According to PET-MAD-S 1.6 (machine-learned potential), a (1 0 0) slab of orthorhombic CuV₃ [Cmmm, no. 65] (slab thickness = 9.2 Å) has a surface energy per unit area of 2.5 J/m².
According to r2SCAN+D3(BJ), a (0 0 1) slab of triclinic Nb₂Cu₃O₈ [P-1, no. 2] (slab thickness = 5.8 Å) (remark: not the ground state) has a magnetization M of 0.2 Bohr magnetons per atom.
According to LDA, trigonal ZnHg₂MgS₄ [P3m1, no. 156] (remark: doubtful: it includes the strain energy of another functional's geometry) has an E_f of -0.7 eV/atom.
At the GGA-PBEsol level, neutral antisite Se on the Cu sublattice (next to 1 Cu, 2 S, 2 Se and 2 Zr) in triclinic ZrCu₂SSeTe [P-1, no. 2] (24-atom cell, chemical potentials of the pure elements) shows an energy of formation of 1.4 eV.
According to vdW-DF3-opt1, a (11-20) slab of rhombohedral Cu₂NiBa [R-3m, no. 166] (slab thickness = 4.2 Å) has a density of electronic states g(E) within roughly 0.2 eV on either side of the Fermi level of 0.701 states/eV per atom.
At the r²SCAN level, MgZn2Se2Te [P3m1] shows an a-axis lattice constant of 4.177 angstrom and a cell parameter along the c axis of 20.58 angstrom.
According to LDA, a (0001) slab of trigonal SnPd₆Ca₂ [P-3m1, no. 164] (slab thickness = 11.9 Å) (remark: doubtful: it includes the strain energy of another functional's geometry) has a surface energy per unit area of 1.2 J/m².
At the r2SCAN+rVV10 level, a neutral O interstitial in MnFe6Ge [P-6m2] (24-atom cell, from the pure elements) shows an energy of formation of -1.4 eV.